PBEsol gives Si3C (space group P-4m2) (+0.8% biaxial strain in the (001) plane) a volume of 15 Å³/atom.

PET-MAD-S 1.6 (machine-learned potential) gives BAl₂N₃ (space group No. 9) a volume of 9 Å³/atom.

r2SCAN predicts that Zn₂Zr₃O₈ (space group No. 12) has a volume of 13 Å³/atom.

SevenNet-l3i5+D3(BJ) (machine-learned potential) predicts that ordered GaTa₀.₅Nb₀.₅O₄ (space group No. 8) has a volume of 13 Å³/atom.